TlBi6NiGe4Te18 (P-3m1) (no spin) was studied in r2SCAN+rVV10, where its E$_{form}$ equals -0.1 eV per atom. Fe$_{3}$Sn$_{7}$ (Im-3m) was studied in r2SCAN meta-GGA, where its E$_{form}$ equals 0.2 eV per atom. Mo$_{2}$GaB$_{2}$ (Pmmn) was studied in r2SCAN meta-GGA, where its E$_{form}$ equals -0.4 eV per atom. Co3TiTa2Te6 (P31m) was studied in r2SCAN+rVV10, where its E$_{form}$ equals -0.5 eV per atom. Cs$_{2}$As$_{3}$ (Fddd) was studied in r2SCAN meta-GGA, where its E$_{form}$ equals -0.6 eV per atom. Within r2SCAN+rVV10, Ba$_{3}$La$_{13}$Bi$_{12}$ (R3) is found to have an E$_{form}$ of -1.1 eV per atom. YTc2 (Fd-3m) was studied in r2SCAN meta-GGA, where its E$_{form}$ equals -0.1 eV per atom. Pb$_{2}$HfO$_{6}$ (Pbcn) was studied in r2SCAN+rVV10, where its E$_{form}$ equals -2.0 eV per atom.